First-principles data

The (10-10) surface of GdNiAl [P-62m] (11.8 Å film) was studied in HISS, where its electron work function equals 2.93 eV.